| Crystal | Space group | Case | experimental value | Functional | Remark | net magnetization [μB per atom] |
|---|---|---|---|---|---|---|
| Fe6InSi | R-3m, No. 166 | spins ferromagnetic | - | PBEsol+SOC | - | 1.41 |
| SrCu3Ge4O12 | Im-3, No. 204 | +2% biaxial strain in the (001) plane | - | MGGAC | - | 0.15 |
| HfTi2Cr2N5 | R3m, No. 160 | on the lattice of HfTi2Mo2N5 | - | r2SCAN meta-GGA | doubtful | 0.46 |
| MnZn13 | C2/m, No. 12 | - | - | DFT (PBEsol) | - | 0.08 |
| Hf2FeAl | P4/mmm, No. 123 | spins parallel | - | DFT (PBEsol) | doubtful | 0.22 |
| Co3CuIn4 | P3m1 | - | - | DFT-LDA | - | 0.57 |
| MnO | Cm, No. 8 | at 6 GPa | - | N12 | - | 0.00 |
| CrPt9Ag2 | P4/mmm, No. 123 | - | - | PBEsol+SOC | - | 0.22 |
| BiFeO3 | R-3c, No. 167 | - | BiFeO3 (perovskite): saturation moment per atom 0.01 μB (in a saturating field, 5 K, weak ferromagnetism of canted antiferromagnet, epitaxial film, SQUID magnetometry) | rSCAN | - | 1.00 |
| Mn2Fe3Al | P4/mmm, No. 123 | on the lattice of Ti2Fe3Al | - | r2SCAN meta-GGA | - | 2.32 |
| TiFeGa | I4mm, No. 107 | - | - | rSCAN | doubtful | 0.28 |
| Gd3Si7 | Cmmm, No. 65 | - | - | r2SCAN meta-GGA | - | 2.11 |
| MnIr4CuGa2 | P4/mmm, No. 123 | - | - | r2SCAN meta-GGA | - | 0.00 |
| Pb2FeTaO6 | Pmm2, No. 25 | +2% uniaxial strain along [001], other dimensions held | - | HSE12s | not the ground state | 0.50 |
| Ni3Ir2Co5 | P3m1 | on the lattice of Ru3Ir2Co5 | - | v2-sregTM | - | 1.23 |
| Hf2FeCo6 | C2/m, No. 12 | - | - | mBEEF | - | 1.14 |